Computed values

| formula | symmetry | case | functional | remark | result | observed |
|---|---|---|---|---|---|---|
| LaAuPd2 | R3m | - | revTPSS | doubtful: it includes the strain energy of another functional's geometry | energy of formation -0.54 eV/atom | - |
| Hf2C | P-31m | on the lattice of Nb2C | PET-OMAD-S (machine-learned potential) | - | lowest optical phonon at the zone centre (negative if imaginary) 107.9 cm⁻¹ | - |
| Ni2GeO4 | Fd-3m | -1% biaxial strain in the (001) plane | DFT-r2SCAN | - | largest spin moment on one atom 1.674 μB; energy relative to the unstrained cell 2.061 meV/atom; mean in-plane stress, positive in tension -3.373 GPa | unstrained Ni2GeO4 (cubic, Fd-3m): ordered moment = 2.2 μB (for Ni, 4.2 K) |
| HfRuI6 | P-31m | - | PET-MAD-S 1.6+D3(BJ) (machine-learned potential) | - | energy of formation -0.99 eV/atom | - |
| Ru5Ge | P2/m | -1% uniaxial strain along [010] | SOGGA | - | volume 13.4 Å³/atom | - |
| ScBiO2I2 | P4mm | - | HSE06+D3(BJ) | without LO-TO splitting | top optical phonon 508 cm-1 | - |
| TaNb2Mn | Immm | - | DFT-HSE06 | - | volume 16.1 Å³/atom | - |
| Mo2GaC | R3m | - | DFT-r2SCAN | - | resistivity times mean free path, ρλ (in the basal plane) 9.012 10⁻¹⁶ Ω m² | - |
| ilmenite zinc tin trioxide | - | - | rigid-ion Morse (force field) | without LO-TO splitting | top optical phonon 756 cm-1 | - |
| Rb2CuAgZn2Se4 | C2/m | -2.4% uniaxial strain along [100] | r2SCAN+D3(BJ)-ATM | - | energy relative to the unstrained cell 1.539 meV/atom; uniaxial stress, positive in tension -0.786 GPa | - |
| Li2ReBr4Cl2 | P-1 | - | DFT-r2SCAN | not the ground state | largest spin moment on one atom 1.911 μB | - |
| CdAlSbSe | R3m | - | PET-OMat-S (machine-learned potential) | - | volume 29.9 Å³/atom | - |